According to r²SCAN, BiScCl<sub>6</sub> (R-3, no. 148) has an average electron effective mass of 0.76 m0.

At the TASK level, RbAlS2 (Immm) shows an average electron effective mass of 0.71 m0.

According to TASK, GeSe<sub>2</sub> (germanium(IV) selenide) (I-42d, no. 122) has an average electron effective mass of 0.80 m0.

At the vdW-DF-cx level, PbHg<sub>2</sub>Zn<sub>3</sub>Se<sub>6</sub> (Pmm2, no. 25) shows an average electron effective mass of 0.10 m0.

According to GGA-PBEsol, CsNaPdSe<sub>2</sub> (Imm2, no. 44) has an average electron effective mass of 0.60 m0.

At the HSE level, ThSeF<sub>2</sub> (Pmmn, no. 59) shows an average electron effective mass of 1.37 m0.

According to DFT-LDA, Sn3ZnO4 (Amm2) has an average electron effective mass of 0.36 m0.

According to rev-vdW-DF2, Ta<sub>2</sub>NbSbO<sub>10</sub> (Pm, no. 6) (biaxially strained by +4.5% in the (010) plane) (remark: doubtful) has an average electron effective mass of 1.32 m0.

At the HSE level, cubic BZO (Pm-3m, no. 221) shows an average electron effective mass of 0.49 m0.

At the GGA-PBEsol level, Cd<sub>7</sub>BeS<sub>6</sub>Se<sub>2</sub> (P3m1, no. 156) (biaxially strained by +2% in the (11-20) plane, cell otherwise fixed) shows an average electron effective mass of 0.11 m0.

According to r2SCAN+D3(BJ), GaAl<sub>2</sub>Se<sub>3</sub> (C2/m, no. 12) (remark: doubtful) has an average electron effective mass of 0.56 m0.

According to r²SCAN, AgCdCO<sub>3</sub>H (P-6m2, no. 187) has an average electron effective mass of 0.38 m0.

At the HSE level, Cs<sub>2</sub>H<sub>2</sub>Te (C2/c, no. 15) shows an average electron effective mass of 0.57 m0.

According to r2SCAN+D3(BJ)-ATM, C24H20Si (P-421c) has an average electron effective mass of 1.83 m0.

At the HLE17 level, KRb2Ag3BiSb (R3m) (remark: doubtful) shows an average electron effective mass of 0.23 m0.

According to vdW-DF-cx, SiH<sub>3</sub>BrClF (Pnma, no. 62) has an average electron effective mass of 5.49 m0.

At the GGA-PBEsol level, scotlandite (lead(II) sulfite) (shear strain of +3.6% between the [010] and [100] directions) shows an average electron effective mass of 0.71 m0.

At the GLLB-SC level, Ca<sub>2</sub>CN<sub>2</sub>H<sub>2</sub> (P-3m1, no. 164) shows an average electron effective mass of 0.89 m0.

At the GGA-PBEsol level, Ta<sub>2</sub>Co<sub>2</sub>AlAs (I-42d, no. 122) (remark: doubtful) shows an average electron effective mass of 1.31 m0.

At the rVV10 level, C<sub>2</sub>H<sub>8</sub>BrN (C2/m, no. 12) (lattice fixed to that of C<sub>2</sub>H<sub>8</sub>IN) shows an average electron effective mass of 0.90 m0.

According to DFT-LDA, SrBa<sub>2</sub>Te<sub>3</sub> (P-3m1, no. 164) (lattice fixed to that of SrPb<sub>2</sub>Te<sub>3</sub>) has an average electron effective mass of 0.30 m0.

At the MS0 level, CClSb (I4mm, no. 107) (under 1.5 GPa) shows an average electron effective mass of 0.83 m0.

According to vdW-DF3-opt1, Ba2BiTaO6 (C2/m) has an average electron effective mass of 0.49 m0.

At the DFT-LDA level, ordered K0.25Rb0.75LiTe (I4mm, #107) (-0.5% equibiaxial strain in (001)) shows an average electron effective mass of 0.23 m0.